DFT results

PET-OMat-S+D3(BJ) (machine-learned potential) predicts that a sheet of 3R-MoSSe (R3m) (3 layers) has an energy of cleavage of 0.57 J m-2.

WC gives the (100) surface of ZrTiSi2 (Pmn21) (5.6 Å film) (remark: doubtful: it includes the strain energy of another functional's geometry) a surface formation energy of 2.09 J m-2.

PW91 predicts that the (11-20) surface plane of trigonal PdAgCuIn intermetallic (P3m1) (d<sub>slab</sub> = 4.6 Å) has an electron work function of 4.15 eV.

PBEsol predicts that Ge substituting for Al (site 2 of 2) in InAl3As4 (I4/mmm) (1 in 12) has a lattice parameter along the a axis of 5.378 Å, a c of 10.75 Å, a ⟨d<sub>NN</sub>⟩ (dopant site, 6-fold coordination) of 2.680 Å and a change in average atomic volume of 0.266 %.

SevenNet-0 (machine-learned potential) predicts that Nb3In (Pm-3n) has a ΔE<sub>f</sub> of 0.04 eV per atom.

PBE gives the (001) surface plane of monoclinic Ta<sub>3</sub>Nb<sub>2</sub> intermetallic (C2/m) (d<sub>slab</sub> = 15.4 Å) a density of electronic states g(E) within roughly 0.2 eV on either side of the Fermi level of 1.141 states/eV per atom.

PW91 gives an Al-for-Si substitution (AlSi) in β-carborundum (substitution level 1/16) (remark: doubtful) a net spin magnetic moment per cell of 0.293 Bohr magnetons and a largest local magnetic moment (spin contribution) of 0.024 Bohr magnetons.

Experiment gives CdTe (F-43m) an ionisation energy of 5.7 eV. PBE gives the (10-10) surface plane of cinnabar-type cadmium(II) telluride (d<sub>slab</sub> = 9.1 Å) an ionization potential (IP) of 4.98 eV.